HSE06 hybrid DFT gives EuMn2Bi2 (space group P-3m1) (remark: not the ground state; without LO-TO splitting) a highest phonon wavenumber at q = 0 (without LO–TO splitting) of 161 cm^-1.
WC gives BaCa4Mg (space group P4/mmm) a volume of 40.2 Å^3/atom.
GFN1-xTB (tight binding) predicts that zinc-blende boron phosphide (-1.2% biaxial strain in the (111) plane) has a calculated band gap of 2.01 eV. Measurements on unstrained BP (F-43m) find a band gap of 2.0 eV (298 K).
r²SCAN+SOC gives RuAuZn2 (space group Fm-3m) (on the lattice of RuCuZn2) a calculated band gap of 0.00 eV.